According to DFT (r2SCAN), TaPbF7 (P21/m, No. 11) (remark: without LO-TO splitting) has a highest optical phonon frequency at Γ of 656 cm⁻¹.